According to r2SCAN + SOC, BaMnGe2Cl8 (P-1) has an orbital contribution to the Mn magnetic moment with spins oriented along [0.29 1 0.27] of 0.006 Bohr magnetons and an orbital contribution to the Mn magnetic moment with spins oriented along [1 −0.30 −0.19] of 0.004 Bohr magnetons.
At the r2SCAN meta-GGA level, HfAuGe2 (P4/nmm) shows a modulus of the gold nuclear quadrupole coupling e²Qq/h of 92.4 MHz and a frequency of the uppermost Au NQR line of 46.2 MHz.
At the r2SCAN+rVV10 level, trigonal AuSbY (No. 156) shows an EFG V_zz (Au) of 11.1 ×10²¹ V/m², an Au-site field-gradient asymmetry parameter of 0.00, a modulus of the gold nuclear quadrupole coupling e²Qq/h of 146 MHz and a frequency of the uppermost Au NQR line of 73.2 MHz.
At the r2SCAN + SOC level, tetragonal Ge₃La₂MnNi₄ (No. 115) shows an orbital moment μ_L of Mn for spins parallel to the c axis of 0.011 Bohr magnetons and an orbital magnetic moment of manganese with spins along the a axis of 0.012 Bohr magnetons.